DFT results

With EAM (force field), we obtain for Ti2CuNiAl10 (space group Pm) a compression modulus of 76 GPa. Calculations on Fe3Ga2 (space group R-3m, no. 166) with GGA-PBEsol yield a compression modulus of 143 GPa. Calculations on TaMo6 (space group R-3, no. 148) with GGA-PBEsol yield a compression modulus of 270 GPa. With PET-OMAD-S (machine-learned potential), we obtain for Li2BaAsP (space group Fmm2, no. 42) a compression modulus of 45 GPa.